DFT results

| Formula | Symmetry | System | Functional | Remark | Result |
|---|---|---|---|---|---|
| ZnAuRh₂Ba₄ | No. 187 | Vac_{Zn}× defect, 32-atom cell, from the pure elements | PBEsol | - | formation energy E_f 1.0 eV |
| Al₄GaAs₄Sb | No. 119 | - | HSE06 | - | cell volume per atom 24 Å3/atom |
| SrPdRuGe2 | I-4m2 | (100) surface, 6.3 Å film | r2SCAN | - | surface energy per unit area 1.4 J/m² |
| ScZr4Co5 | P4/mmm | - | PBEsol | - | bulk modulus 135 GPa |
| Cu8Li5Zn | C2/m | - | r2SCAN+D3(BJ) | - | N(E) within ~0.4 eV of EF 0.277 states/eV per atom |
| Ni₂CoV₃(110) surface | No. 123 | 3.5 Å film | HSE06 | - | N(E) within ~0.2 eV of EF 0.891 states/eV per atom |
| HgAg₂SiSe₃Te(010) surface | No. 8 | 12.5 Å film | HSE06 | - | average nearest-neighbor distance 2.441 angstrom; z_max − z_min of the slab's atomic positions 12.26 angstrom; shortest interatomic contact 2.208 angstrom |
| NiHfMg | No. 189 | - | HSE06 | - | N(E) within ~0.4 eV of EF 0.626 states/eV per atom |
| chalcopyrite copper aluminum ditelluride | - | Hf_{Cu} defect, 1 in 10 | r2SCAN | doubtful: the moment doesn't fit the electron count, so bands are partly filled on this k-mesh | net spin magnetisation per cell 2.79 Bohr magnetons; highest spin magnetic moment among all atomic sites 1.057 Bohr magnetons |
| Cu₂AuPd₅ | No. 139 | Ni_{Cu} defect, 1 in 8 | r2SCAN+rVV10 | doubtful | net spin magnetisation per cell 1.967 Bohr magnetons |
| TiDyGe | - | (001)-oriented film, about 8 Å thick, with Lu for the outermost Dy | HSE06 | - | N(E) within ~0.2 eV of EF 0.449 states/eV per atom |
| Zn₂GeO₄ (zinc germanate) | No. 141 | Bi_{Ge} defect, 1 in 4 | vdW-DF2 | doubtful | net spin magnetisation per cell 0.359 Bohr magnetons; highest spin magnetic moment among all atomic sites 0.059 Bohr magnetons |
| Pd2B | Pnnm | Li substituting for Pd, 1 in 16 | OFR2 | - | N(E) within ~0.4 eV of EF 0.265 states/eV per atom |
| CuInSTe | Cc | - | HSE06 | - | computed band gap 1.1 eV |
| PtSbTe | P213 | Bi substituting for Pt, 1 in 8 | r2SCAN+SOC | doubtful: it includes the strain energy of another functional's geometry | substitution energy 2.2 eV |
| Sn₆Ni₄Ca(001) surface | No. 121 | 14.0 Å film | optB88-vdW | - | work function Φ 4.3 eV |
| NiRhMo₂ | No. 47 | - | PBEsol | - | minimum optical phonon frequency ω_min at the Γ point (imaginary modes negative) 131.0 cm⁻¹ |
| Ga₃InPSb₃ | No. 1 | As_{Sb} defect (next to 3 Ga and 1 In), 1 in 12 | r2SCAN | - | substitution energy -0.5 eV |
| Cu₂AgAu₂Pd₂(001) surface | No. 12 | 17.7 Å film | BEEF-vdW | - | work function Φ 4.9 eV |
| AgLi₄Lu | No. 191 | - | SOGGA | doubtful: the cell and its end members may not have kept one structure | mixing energy relative to LuAg₅ and LuLi₅ in the C2/m structure -31.96 meV per atom |
| MoCu₂Cl₆ | No. 148 | nanosheet, 2 layers | LDA | - | work function Φ 5.9 eV |
| Au₂Pt₇Sr₃ | No. 12 | Pt_{Au}× defect, 36-atom cell, from the pure elements | PBEsol | doubtful: it relaxed to a cell whose proportions differ from the given one's by over 8% | formation energy E_f 0.0 eV |
| ScSbSe₃ | No. 160 | nanosheet, 1 layer | rev-vdW-DF2 | - | ΔHf -0.9 eV/atom |
| Ni₂Cu₂Ca₃As₄ | No. 164 | Vac_{Cu}× defect, 33-atom cell | r2SCAN | - | N(E) within ~0.4 eV of EF 0.412 states/eV per atom |
| Al₃In₃Y₂N₈ | No. 81 | - | HSE06 | - | computed largest gap near EF 2.243 eV; computed E_gap (HOMO-LUMO) 2.243 eV |
| Cu₅Ni₄(110) surface | No. 139 | 10.5 Å film | r2SCAN+rVV10 | - | magnetization M 0.3 μB/atom |
| Mg5Au4Ge | P4/mmm | neutral Mg vacancy (site 3 of 3), 40-atom cell | r2SCAN | doubtful: the result may have an error that comes from the set-up or the analysis | average nearest-neighbor outward relaxation at the defect site -0.103 angstrom |
| In₃PtBa | No. 129 | Inᵢ× defect, 30-atom cell | r2SCAN | - | greatest distance moved by any host atom 2.821 angstrom |
| CaPd3S4 | Pm-3n | P substituting for S, 1 in 16 | rev-vdW-DF2 | doubtful: the moment doesn't fit the electron count, so bands are partly filled on this k-mesh | net spin magnetisation per cell 0.777 Bohr magnetons; highest spin magnetic moment among all atomic sites 0.209 Bohr magnetons |
| Cu₄Ca₃Sr(11-20) surface | No. 156 | 8.3 Å film | HISS | - | work function Φ 3.0 eV |
| Cd₃S₂Te(10-10) surface | No. 186 | 11.1 Å film | r2SCAN+rVV10 | - | IP 5.4 eV |
| Rb₃SbF₆ | No. 146 | - | RS-DDH | - | computed largest gap near EF 7.909 eV; computed E_gap (HOMO-LUMO) 7.909 eV |